Ti₂CO₂ (No. 119), +1.2% biaxial strain in the (110) plane by PBE+D3(BJ) -> lattice constant a 3.278 angstrom, c-axis lattice parameter 11.85 angstrom, density 3.647 g cm⁻³, mean nearest-neighbor separation 1.881 angstrom, min. Ti–1NN distance 1.841 angstrom, distance from Ti to its farthest first-shell neighbor 2.042 angstrom
MgAl₂O₄ (magnesium aluminate) (No. 74), +2.4% biaxial strain in the (010) plane by PBE0@PBE -> calculated band gap 6.74 eV
SnAuZnLi (No. 216), at 6 GPa by PET-OMAD-S (machine-learned potential) -> average volume per atom 15.9 Å³/atom
La₂Si₂O₇ (lanthanum disilicate) (No. 11) by r²SCAN+D3(BJ)-ATM -> lowest ω_opt(Γ) (< 0 if imaginary) 55.30 1/cm, average high-frequency dielectric constant 3.152, zero-frequency electronic refractive index (directional average) 1.775; vs observed: La2Si2O7 (phase not stated): refractive index 1.762 (at 589 nm, greatest principal value)